Calculated properties

At the HSE06 on r2SCAN+rVV10 geometries level, P42/nmc tetragonal Hf0.5Zr0.5O2, Y on 12.5% of cation sites, compensating O vacancies on 3.12% of O sites (on a (001) polar-phase template at 0% epitaxial strain, in its own energetically favored orientation, one Hf14Zr14Y4O62 quasirandom configuration) (remark: the same calculation in r2SCAN+rVV10 missed its lab check; the tetragonal cell is distorted, and is tetragonal only on average) shows an energy relative to the polar orthorhombic Pca2_1 film of 6.8 meV per formula unit.